Ge4Te3Se (R3m) by Boltzmann equation in r2SCAN+rVV10 => ratio of largest to smallest principal lattice thermal conductivity at 300 K from the phonon Boltzmann equation at the r²SCAN level 1.28, lattice contribution to the thermal conductivity along the least conducting axis at 300 K, calculated by solving the BTE with the r²SCAN functional 1.97 W/m·K, mean fractional phonon linewidth ⟨Γ/ω⟩ at T = 300 K from vdW-corrected r²SCAN 2.0 %, BTE-calculated mean phonon thermal conductivity κ_ph at 300 K using the r²SCAN functional 2.34 W/m·K
witherite (BaCO3) (Pnma) by r2SCAN => lattice thermal conductivity along the most conductive direction at 300 K (BTE, r2SCAN) 2.64 W/m·K
ZnBeO2 (I-42d) by PBEsol, with HSE06's band energies => acoustic-phonon contribution to the hole resistivity, to the nearest 5% 15 %, momentum relaxation time τ_m for holes 15 fs, c-axis hole mobility (tetragonal, trigonal or hexagonal crystal) 18 cm2/V·s, μ_h (best axis, full matrix elements) 18 cm2/V·s, magnitude of the thermoelectric power α for hole doping of 10¹⁸ cm⁻³ within that model 560 μV K⁻¹, HSE06 valence-band density-of-states mass 1.94 m_0
BaAu3Zn2 (P6/mmm) by r2SCAN => density 11.23 g cm⁻³, decomposition energy ΔE_d (compound minus competing phases) 76 meV per atom, crystal binding energy relative to isolated atoms 3.04 eV atom⁻¹, total DOS at the Fermi energy 0.39 per eV per atom
GaSiO3 (I41/a) by HSE06 => computed E_g^dir 4.46 eV
ZnBeTe2 (I-42d) by r2SCAN+rVV10 => mean atomic volume 25 Å³ per atom
ZnSc6S4 (C2/m) by r2SCAN => modulus of elasticity in shear 49 GPa, Young's modulus (Y) 123 GPa
wurtzite ZnO (P63mc) by r2SCAN => net magnetic moment μ 0.0 μB/atom [measured: ZnO (P63mc): saturation moment per atom = 0.0045 μB (298 K, defect-induced magnetism, 480 nm thick film, maximum versus thickness; bulk is diamagnetic, SQUID magnetometry)]
YZnSn (P63/mmc) by rev-vdW-DF2 => computed bandgap energy 0.0 eV
Γ-Fe4Zn9 by r2SCAN => net magnetic moment μ 0.8 μB/atom
Pr6MoO12 (R-3) by HSE06 (remark: 4f levels left out) => computed E_g^dir 3.51 eV, computed band gap in the presence of spin-orbit coupling 3.45 eV
(1 0 -2)-oriented Er3ScS6 surface (P21/m) by r2SCAN+rVV10 => surface energy γ 0.9 J/m^2